Computed values

## silicon (100) surface (2×1) whose dimers each carry one hydrogen atom and one OH group, with all the groups on the same side of the row, surface Si atom (bonded to O and 2 Si, and to F of the adsorbate; 1.5 Å below the adsorbate-free surface's top heavy atom) beside reacted XeF2 (split into Xe (with no bond to the surface) and 2 × F (on Si)), 0.85 nm⁻² coverage
r2SCAN ΔSCF on r2SCAN+rVV10 geometries results
remark: its lab check passed, but had no case like this; other products may be lower
silicon 2p3/2 ionisation energy referred to the adsorbate-free surface's vacuum level after calibration against a single measured line: 105.65 eV
EB(Si 2p3/2) − EB(substrate Si 2p3/2): 2.08 eV
Si 2p3/2 initial-state shift vs. the substrate line: 1.26 eV
Si 2p3/2 final-state shift vs. the substrate line: 0.82 eV

## TMS-functionalized α-cristobalite SiO₂(101) with 2.4 O-TMS and 2.4 OH per nm², surface Si atom (bonded to O and 2 C, and to N of the adsorbate; 1.2 Å below the adsorbate-free surface's top heavy atom) beside reacted Sn(NMe2)4 (split into C4H12N2Sn (with no bond to the surface), C2H6N (on Si) and C3H9N (with CH3 from the slab, with no bond to the surface)), 0.61 nm⁻² coverage
HSE06 ΔSCF on r2SCAN+rVV10 geometries results
remark: its lab check passed, but had no case like this; one of several forms of this termination; other products may be lower
silicon 2p3/2 ionisation energy referred to the adsorbate-free surface's vacuum level after calibration against a single measured line: 105.71 eV
EB(Si 2p3/2) − EB(substrate Si 2p3/2): -2.16 eV